Compound; System; Theory; Remark; Result
the intermediate in the aqueous cleavage of the In-O bond of InF2(H2O)-OIn(OH)2(H2O) (a cluster model of In2O3) by HF with H3O⁺; "3 further explicit waters, etchant at 1 mol/L, its parts already together, a path on which the metal first binds the new group; at this point: with the bond whole and a new group other than water on the metal"; ωB97M-V/SMD//B3LYP-D4; -; "In-O Wiberg bond order (bond to the leaving group) 0.37; intrinsic atomic orbital charge on the central In 1.65 e; intrinsic atomic orbital charge on the leaving O -0.90 e"
first transition state in the aqueous cleavage of the In-O bond of In(OH)2(H2O)-OZn(OH)(H2O)2 (a cluster model of an oxide of In, Ga, Zn or Sn, such as IGZO or ITO) by F⁻; "3 further explicit waters, etchant at 1 mol/L, a path on which the metal first binds the new group; at this point: In-F forms"; ωB97M-V/SMD//B3LYP-D4; -; "In-O Wiberg bond order (bond to the leaving group) 0.45; intrinsic atomic orbital charge on the central In 1.57 e; intrinsic atomic orbital charge on the leaving O -1.04 e; In-F Wiberg bond order (forming bond) 0.08"
third transition state in the aqueous cleavage of the In-O bond of In(OH)2(H2O)-OGa(OH)2(H2O) (a cluster model of an oxide of In, Ga, Zn or Sn, such as IGZO or ITO) by HF2⁻; "3 further explicit waters, etchant at 1 mol/L, a path on which the metal first binds the new group; at this point: In-O breaks"; ωB97M-V/SMD//B3LYP-D4; -; "In-O Wiberg bond order (bond to the leaving group) 0.04; intrinsic atomic orbital charge on the central In 1.63 e; intrinsic atomic orbital charge on the leaving O -0.88 e"
transition state in the aqueous cleavage of the In-O bond of In(OH)2(H2O)-OSi(OH)3 (a cluster model of a silicate of In) by acid hydrolysis with H3O⁺; "3 further explicit waters, etchant at 1 mol/L, hydrolysis; at this point: In-O breaks"; ωB97M-V/SMD//B3LYP-D4; -; "In-O Wiberg bond order (bond to the leaving group) 0.11; intrinsic atomic orbital charge on the central In 1.62 e; intrinsic atomic orbital charge on the leaving O -0.89 e"
the first transition state in the aqueous cleavage of the In-O bond of In(OH)F(H2O)-OIn(OH)2(H2O) (a cluster model of In2O3) by F⁻; "3 further explicit waters, etchant at 1 mol/L, a path on which the metal first binds the new group; at this point: In-F forms"; ωB97M-V/SMD//B3LYP-D4; -; "In-O Wiberg bond order (bond to the leaving group) 0.34; intrinsic atomic orbital charge on the central In 1.58 e; intrinsic atomic orbital charge on the leaving O -0.92 e; In-F Wiberg bond order (forming bond) 0.10"
first intermediate in the aqueous cleavage of the In-O bond of In(OH)2(H2O)-OZn(OH)(H2O)2 (a cluster model of an oxide of In, Ga, Zn or Sn, such as IGZO or ITO) by HCl; "3 further explicit waters, etchant at 1 mol/L, its parts already together, a path on which the metal first binds the new group; at this point: with the bond whole and a new group other than water on the metal"; ωB97M-V/SMD//B3LYP-D4; -; "In-O Wiberg bond order (bond to the leaving group) 0.43; intrinsic atomic orbital charge on the central In 1.44 e; intrinsic atomic orbital charge on the leaving O -1.02 e; In-Cl Wiberg bond order (new bond) 0.69"
second intermediate in the aqueous cleavage of the In-O bond of In(OH)2(H2O)-OZn(OH)(H2O)2 (a cluster model of an oxide of In, Ga, Zn or Sn, such as IGZO or ITO) by oxalic acid; "3 further explicit waters, etchant at 1 mol/L, a path on which the metal first binds the new group; at this point: with the bond whole and a new group other than water on the metal"; ωB97M-V/SMD//B3LYP-D4; -; "In-O Wiberg bond order (bond to the leaving group) 0.38; intrinsic atomic orbital charge on the central In 1.56 e; intrinsic atomic orbital charge on the leaving O -0.98 e"
transition state in the aqueous cleavage of the In-O bond of In(OH)2(H2O)-OSn(OH)3 (a cluster model of an oxide of In, Ga, Zn or Sn, such as IGZO or ITO) by acid hydrolysis with H3O⁺; "3 further explicit waters, etchant at 1 mol/L, hydrolysis; at this point: In-O breaks"; ωB97M-V/SMD//B3LYP-D4; -; "In-O Wiberg bond order (bond to the leaving group) 0.08; intrinsic atomic orbital charge on the central In 1.66 e; intrinsic atomic orbital charge on the leaving O -0.87 e"
third transition state in the aqueous cleavage of the In-O bond of In(OH)2(H2O)-OZn(OH)(H2O)2 (a cluster model of an oxide of In, Ga, Zn or Sn, such as IGZO or ITO) by HCl; "3 further explicit waters, etchant at 1 mol/L, its parts already together, a path on which the metal first binds the new group; at this point: In-O breaks"; ωB97M-V/SMD//B3LYP-D4; -; "In-O Wiberg bond order (bond to the leaving group) 0.06; intrinsic atomic orbital charge on the central In 1.48 e; intrinsic atomic orbital charge on the leaving O -0.84 e"
first intermediate in the aqueous cleavage of the In-O bond of In(OH)2(H2O)-OIn(OH)2(H2O) (a cluster model of In2O3) by HO2⁻ (keeping its O-O bond); "3 further explicit waters, etchant at 1 mol/L, a path on which the metal first binds the new group; at this point: with the bond whole and a new group other than water on the metal"; ωB97M-V/SMD//B3LYP-D4; -; "In-O Wiberg bond order (bond to the leaving group) 0.38; intrinsic atomic orbital charge on the central In 1.56 e; intrinsic atomic orbital charge on the leaving O -0.91 e"
second transition state in the aqueous cleavage of the In-O bond of In(OH)2(H2O)-OGa(OH)2(H2O) (a cluster model of an oxide of In, Ga, Zn or Sn, such as IGZO or ITO) by HF2⁻; "3 further explicit waters, etchant at 1 mol/L, a path on which the metal first binds the new group; at this point: In-F forms"; ωB97M-V/SMD//B3LYP-D4; -; "In-O Wiberg bond order (bond to the leaving group) 0.37; intrinsic atomic orbital charge on the central In 1.60 e; intrinsic atomic orbital charge on the leaving O -0.88 e; In-F Wiberg bond order (forming bond) 0.07"
the transition state in the aqueous cleavage of the In-O bond of [In(OH)3-OSi(OH)3]⁻ (a cluster model of a silicate of In) by acid hydrolysis with H3O⁺; "3 further explicit waters, etchant at 1 mol/L, hydrolysis; at this point: In-O breaks"; ωB97M-V/SMD//B3LYP-D4; -; "In-O Wiberg bond order (bond to the leaving group) 0.06; intrinsic atomic orbital charge on the central In 1.64 e; intrinsic atomic orbital charge on the leaving O -0.92 e"
first transition state in the aqueous cleavage of the In-O bond of [In(OH)3-OSi(OH)3]⁻ (a cluster model of a silicate of In) by F⁻; "3 further explicit waters, etchant at 1 mol/L, a path on which the metal first binds the new group; at this point: In-F forms"; ωB97M-V/SMD//B3LYP-D4; continuum solvation is poor at so high a charge; "In-O Wiberg bond order (bond to the leaving group) 0.49; intrinsic atomic orbital charge on the central In 1.56 e; intrinsic atomic orbital charge on the leaving O -1.08 e; In-F Wiberg bond order (forming bond) 0.12"
the intermediate in the aqueous cleavage of the In-O bond of In(OH)2(H2O)-OGa(OH)2(H2O) (a cluster model of an oxide of In, Ga, Zn or Sn, such as IGZO or ITO) by HCl; "3 further explicit waters, etchant at 1 mol/L, its parts already together, a path on which the metal first binds the new group; at this point: with the bond whole and a new group other than water on the metal"; ωB97M-V/SMD//B3LYP-D4; -; "In-O Wiberg bond order (bond to the leaving group) 0.31; intrinsic atomic orbital charge on the central In 1.46 e; intrinsic atomic orbital charge on the leaving O -0.86 e; In-Cl Wiberg bond order (new bond) 0.66"
second TS in the aqueous In-O bond-breaking reaction between HCl and the In(OH)₂(H₂O)-OIn(OH)₂(H₂O) cluster model of In₂O₃; "3 further explicit waters, etchant at 1 mol/L, its parts already together, a path on which the metal first binds the new group; at this point: In-O breaks and H transfer"; ωB97M-V/SMD//B3LYP-D4; -; "In-O Wiberg bond order (bond to the leaving group) 0.09; intrinsic atomic orbital charge on the central In 1.45 e; intrinsic atomic orbital charge on the leaving O -0.92 e"
second transition state in the aqueous cleavage of the In-O bond of [In(OH)3-OSi(OH)3]⁻ (a cluster model of a silicate of In) by F⁻; "3 further explicit waters, etchant at 1 mol/L, a path on which the metal first binds the new group; at this point: 2 H transfers"; ωB97M-V/SMD//B3LYP-D4; continuum solvation is poor at so high a charge; "In-O Wiberg bond order (bond to the leaving group) 0.18; intrinsic atomic orbital charge on the central In 1.53 e; intrinsic atomic orbital charge on the leaving O -0.92 e"
first transition state in the aqueous cleavage of the In-O bond of In(OH)2(H2O)-OGa(OH)2(H2O) (a cluster model of an oxide of In, Ga, Zn or Sn, such as IGZO or ITO) by oxalic acid; "3 further explicit waters, etchant at 1 mol/L, a path on which the metal first binds the new group; at this point: In-O forms"; ωB97M-V/SMD//B3LYP-D4; -; "In-O Wiberg bond order (bond to the leaving group) 0.43; intrinsic atomic orbital charge on the central In 1.70 e; intrinsic atomic orbital charge on the leaving O -0.84 e; In-O Wiberg bond order (forming bond) 0.10"
second intermediate in the aqueous cleavage of the In-O bond of [In(OH)3-OSi(OH)3]⁻ (a cluster model of a silicate of In) by HF with H3O⁺; "3 further explicit waters, etchant at 1 mol/L, its parts already together, a path on which the metal first binds the new group; at this point: with the bond whole and a new group other than water on the metal"; ωB97M-V/SMD//B3LYP-D4; -; "In-O Wiberg bond order (bond to the leaving group) 0.22; intrinsic atomic orbital charge on the central In 1.60 e; intrinsic atomic orbital charge on the leaving O -0.88 e; In-F Wiberg bond order (new bond) 0.43"
transition state in the aqueous cleavage of the In-O bond of In(OH)2(H2O)-OSi(OH)3 (a cluster model of a silicate of In) by water; "3 further explicit waters, in pure water, hydrolysis; at this point: In-O breaks"; ωB97M-V/SMD//B3LYP-D4; -; "In-O Wiberg bond order (bond to the leaving group) 0.08; intrinsic atomic orbital charge on the central In 1.59 e; intrinsic atomic orbital charge on the leaving O -0.91 e"
first intermediate in the aqueous cleavage of the In-O bond of [In(OH)3-OSi(OH)3]⁻ (a cluster model of a silicate of In) by HCl; "3 further explicit waters, etchant at 1 mol/L, its parts already together, a path on which the metal first binds the new group; at this point: with the bond whole and a new group other than water on the metal"; ωB97M-V/SMD//B3LYP-D4; -; "In-O Wiberg bond order (bond to the leaving group) 0.47; intrinsic atomic orbital charge on the central In 1.44 e; intrinsic atomic orbital charge on the leaving O -1.08 e; In-Cl Wiberg bond order (new bond) 0.60"
transition state in the aqueous cleavage of the In-O bond of InF2(H2O)-OIn(OH)2(H2O) (a cluster model of In2O3) by OH⁻; "3 further explicit waters, etchant at 1 mol/L, hydrolysis; at this point: In-O breaks"; ωB97M-V/SMD//B3LYP-D4; -; "In-O Wiberg bond order (bond to the leaving group) 0.07; intrinsic atomic orbital charge on the central In 1.64 e; intrinsic atomic orbital charge on the leaving O -0.92 e"
intermediate in the aqueous cleavage of the In-O bond of In(OH)2(H2O)-OIn(OH)2(H2O) (a cluster model of In2O3) by acetic acid; "3 further explicit waters, etchant at 1 mol/L, a path on which the metal first binds the new group; at this point: with the bond whole and a new group other than water on the metal"; ωB97M-V/SMD//B3LYP-D4; -; "In-O Wiberg bond order (bond to the leaving group) 0.37; intrinsic atomic orbital charge on the central In 1.58 e; intrinsic atomic orbital charge on the leaving O -0.90 e"
second intermediate in the aqueous cleavage of the In-O bond of In(OH)2(H2O)-OSn(OH)3 (a cluster model of an oxide of In, Ga, Zn or Sn, such as IGZO or ITO) by oxalic acid; "3 further explicit waters, etchant at 1 mol/L, a path on which the metal first binds the new group; at this point: with the bond whole and a new group other than water on the metal"; ωB97M-V/SMD//B3LYP-D4; -; "In-O Wiberg bond order (bond to the leaving group) 0.34; intrinsic atomic orbital charge on the central In 1.58 e; intrinsic atomic orbital charge on the leaving O -0.87 e"
first intermediate in the aqueous cleavage of the In-O bond of In(OH)2(H2O)-OIn(OH)2(H2O) (a cluster model of In2O3) by oxalic acid; "3 further explicit waters, etchant at 1 mol/L, a path on which the metal first binds the new group; at this point: with the bond whole and a new group other than water on the metal"; ωB97M-V/SMD//B3LYP-D4; -; "In-O Wiberg bond order (bond to the leaving group) 0.35; intrinsic atomic orbital charge on the central In 1.59 e; intrinsic atomic orbital charge on the leaving O -0.87 e"